Simulation summary

anatase titanium dioxide (I4_1/amd), interstitial Br (Br_i) diffusion, path: the lowest for long-range travel, charge +1 / DFT (r2SCAN) (remark: not checked against measurements) / E_m(ΔV/V_0 = -1.5%, hydrostatic strain) 1.119 eV / E_m(ΔV/V_0 = +1.5%, hydrostatic strain) 1.066 eV / E_m at -2% biaxial (001) in-plane strain 1.282 eV / migration energy at -1% strain under uniaxial stress along [100], most favorable orientation 1.014 eV / migration energy at +1% strain under uniaxial stress along [100], most favorable orientation 0.932 eV
hexagonal germanium dioxide, interstitial Ga (Ga_i) diffusion, path: the lowest for long-range travel along one line, charge +3 / DFT (r2SCAN) (remark: a rival form or path lies close; not checked against measurements) / E_m(ΔV/V_0 = -1.5%, hydrostatic strain) 0.372 eV / E_m(ΔV/V_0 = +1.5%, hydrostatic strain) 0.381 eV / E_m at -2% biaxial (001) in-plane strain 0.381 eV / E_m at +2% biaxial (001) in-plane strain 0.365 eV / migration energy at -1% strain under uniaxial stress along [100], most favorable orientation 0.359 eV / migration energy at +1% strain under uniaxial stress along [100], most favorable orientation 0.365 eV
α-beryllium oxide, Li–vacancy pair moving on the Be sublattice, path: the lowest for long-range travel within one plane, charge -3 / DFT (r2SCAN) (remark: the pair may not be bound; a rival form or path lies close; not checked against measurements) / E_m(ΔV/V_0 = -1.5%, hydrostatic strain) 1.686 eV / E_m(ΔV/V_0 = +1.5%, hydrostatic strain) 1.707 eV / E_m at -2% biaxial (001) in-plane strain 1.695 eV / E_m at +2% biaxial (001) in-plane strain 1.675 eV / migration energy at -1% strain under uniaxial stress along [100], most favorable orientation 1.639 eV / migration energy at +1% strain under uniaxial stress along [100], most favorable orientation 1.642 eV
theta-Al2O3 (C2/m), Sn migration by the interstitial mechanism, path: the lowest for long-range travel along one line, charge 0 / DFT (r2SCAN) (remark: a rival form or path lies close; not checked against measurements) / E_m(ΔV/V_0 = -1.5%, hydrostatic strain) 0.560 eV / E_m(ΔV/V_0 = +1.5%, hydrostatic strain) 0.443 eV / E_m at -2% biaxial (001) in-plane strain 0.510 eV / E_m under [100] uniaxial stress at -1% strain 0.530 eV / E_m under [100] uniaxial stress at +1% strain 0.472 eV